Simulation summary

- thiophene adsorbed on Mo(110), with half a layer of O in threefold hollows (2×1), coverage 0.89 per nm², intact: r2SCAN+rVV10 net QTAIM charge of the adsorbate 0.12 e, change in work function on adsorption (ΔΦ) -0.78 eV
- monolayer CuInP2S6 in the CuInP2S6-type structure, with -4% strain applied biaxially, initialized polar and then relaxed, upward dipole: DFT-LDA (remark: not checked against measurements) lattice parameter 5.746 angstrom, thickness t between the top and bottom planes of atoms 3.41 angstrom, P_2D (out of plane, positive upward) 3.590 pC/m, electric potential of the vacuum above relative to the vacuum below 0.406 V, mean in-plane 2D stress (positive if tensile) -5.36 N/m
- Ta (Im-3m), freestanding 1.17 nm thick membrane with (110) surface orientation, made, slab of 5 atomic layers, ordered Cl adlayer (6.5 atoms/nm²) on the top surface, 300 K, transport along [1-1-1]: r²SCAN (remark: not checked against measurements) ballistic conductance per unit width 16.4 G₀/nm, ballistic electrical conductance divided by cross-section area 1.09 ×10¹⁵ S/m², ballistic conductance per area normalized to the bulk value 0.638, CRTA conductivity divided by the bulk value at identical τ 0.425, G_bal/G_bal,clean along the same crystal direction 0.885
- Si(100)-2×1 surface saturated with H–Si–Si–OH dimers, all oriented the same way within a row, Cl atom (in Cl2HSi; bonded to Si; one of 2 alike) of reacted SiHCl3 (split into Cl2H2OSi (with OH from the slab, with no bond to the surface) and Cl (on Si)), surface concentration Γ = 0.85 nm⁻²: r2SCAN ΔSCF on r2SCAN+rVV10 geometries (remark: not checked against measurements; other products may be lower) Cl 2p3/2 binding energy shift relative to Cl bonded to Si in gas-phase SiHCl3 -1.97 eV, Cl 2p3/2 CLS in the initial-state approximation, relative to Cl bonded to Si in isolated SiHCl3 molecules -0.89 eV, screening contribution to the Cl 2p3/2 binding energy shift with respect to Cl bound to Si in gaseous SiHCl3 -1.08 eV
- 4H-SiC (P63mc) with Ge on 0.781% of the Si sites (3.8×10²⁰ cm⁻³), periodic array of neutral dopants, site beside 4 C (hexagonal), at the undoped r2SCAN lattice, site symmetry 3m, no spin-orbit coupling: TASK on r2SCAN geometries (remark: not checked against measurements; another form is close in energy, and other methods may prefer it) cell volume times rms matrix element of the dopant potential between conduction states separated by 1.18 Å⁻¹ and lying 0.00 eV from the band edge 4 eV Å³
- reaction AlH2(N(CH3)2)* → AlH(N(CH3)2)* + H* on Al-terminated γ-TiAl(110): RPBE//rev-vdW-DF2 (remark: the saddle is mainly another motion than the bond's breaking) forward barrier Ea,fwd, referenced to the adsorbed reactant 0.26 eV, transition-state energy relative to the gas-phase reactant -1.22 eV
- rhombohedral BaTiO3, Ge at the Ba position (Ge_Ba): DD-RSH-CAM nearest-neighbour Ge–O distance, charge state +2 1.80 angstrom, Ge displacement from the ideal lattice site, charge state +2 1.12 angstrom, nearest-neighbour Ge–O distance, charge state 0 1.98 angstrom, Ge displacement from the ideal lattice site, charge state 0 0.80 angstrom
- gas-phase reaction of RhCl(CO)2 with N2H4 giving the oxidative-addition product Rh(NH2)2Cl(CO)2: PBE0-D3(BJ)//ωB97X-D3(BJ) (remark: the same calculation in ωB97M-V missed its lab check on activation energies; spin-contaminated) ΔH‡ (298 K, singlet path, vs. separated reactants) 57.1 kJ/mol
- COOH(ads) → CO2(ads) + H(ads) on Si-terminated IrSi(011) (axes b < a < c): rev-vdW-DF2 oxygen-hydrogen distance in the activated complex (bond being broken) 1.32 angstrom, magnitude of the imaginary frequency at the transition state in the rigid-slab approximation 1223 cm^-1, net Bader charge of the adsorbate at the transition state -0.75 e, E_ZPE(TS) − E_ZPE(IS) -0.19 eV
- surface reaction NiCl2* + Si* → NiCl* + SiCl* on the Si-terminated NiSi2(111) surface: r2SCAN+rVV10//rev-vdW-DF2 (remark: the same calculation in rev-vdW-DF2 missed its lab check; the path may rise further; the barrier may be too low, as DFT didn't follow the whole path; a lower minimum lies just before the saddle; only an estimate, as no saddle converged) reaction barrier referenced to the separately adsorbed reactants 0.09 eV
- amorphous GaZnO_x (Ga/Zn = 1/1), O atom (neighbours Ga at 1.82 Å (which has 3 O), Ga at 1.86 Å (4 O), Zn at 2.00 Å (4 O); 2.88 Å from the defect) at an O vacancy holding one H (charge 0; as H on metal; the missing O was bonded to 1 Ga and 2 Zn; nearest metals Zn at 1.5 Å, Zn at 2.1 Å, Ga at 2.7 Å, Ga at 3.0 Å and Ga at 3.4 Å): LAK on r2SCAN geometries (remark: not checked against measurements; a learned potential made the glass; this form is never the stable one in HSE06) ¹⁷O isotropic hyperfine coupling constant -52.6 MHz, ¹⁷O HFC tensor principal value of least magnitude -36.6 MHz, principal ¹⁷O HFCC (middle in magnitude) -37.1 MHz, largest-magnitude principal value of the ¹⁷O hyperfine tensor -83.9 MHz
- a-SiO2 (4.1 OH/nm²), reaction [C5H13O2Si]* + Mo(cht)(CO)3 → [C5H13O2Si]Mo(cht)(CO)2* + CO (Mo(cht)(CO)3 = tricarbonyl(cycloheptatriene)molybdenum) at a full inhibitor layer of trimethoxy(propyl)silane (bound by Si(nPr)(OMe)3 + H* → SiC5H13O2* + CH4O; 2.8 per nm²), less one molecule per cell,, A = 1.45 nm² per cell: rev-vdW-DF2//r2SCAN+rVV10 (remark: not checked against measurements; one patch of a glass that a learned potential made; the slab has a lower form) energy change of reaction from isolated reactants to adsorbed products 0.82 eV, ΔE_rxn (separated reactants → separated products) 0.94 eV
- reaction HCOOH* → HCO* + OH* on Ru(10-15) precovered with 0.6 cymene per nm², 1.69 nm² cell, cymene: p-cymene: harmonic transition-state theory on rev-vdW-DF2 (remark: this method missed its lab check on clean surfaces' barriers; the search may have missed a lower arrangement of the layer; any barrier to entering the layer is left out) log10 of the unblocked reaction probability per gas-surface encounter at 300 °C (no blocking by the layer) 0.0
- HCl(a) → Cl(a) + H(a) dissociation step on the Ir(111) facet: harmonic transition-state theory on optB88-vdW//rev-vdW-DF2 (remark: the same calculation in rev-vdW-DF2 missed its lab check on barriers) log10(kf/s⁻¹) at 200 °C 11.8, log10(kf/s⁻¹) at 300 °C 11.8, log10(kf/s⁻¹) at 400 °C 11.8, base-10 logarithm of the per-site reverse rate constant in s⁻¹ at 300 °C and unit coverages 3.6, log10 of the reactive uptake coefficient per gas-surface collision at T = 300 °C -0.2
- Sb-doped Ti(0001) (one substitutional Sb in the topmost layer): r2SCAN+rVV10 on rescaled rev-vdW-DF2 geometries (remark: the same calculation in rev-vdW-DF2 missed its lab check on pure metals; magnetic, but relaxed without spin; reference state: magnetic, but relaxed without spin) E_segr from a like site at 4.5 Å depth to this site (negative if exothermic) -1.75 eV
- amorphous In-Ga-Zn oxide (In:Ga:Zn = 4:2:3), In atom (bonded to 5 O at 2.03 to 2.22 Å), defect-free, quenched sample 6: LAK on r2SCAN geometries (remark: such values missed their lab check, which had only other elements; a learned potential made the glass) QCC C_Q for In-115 194 MHz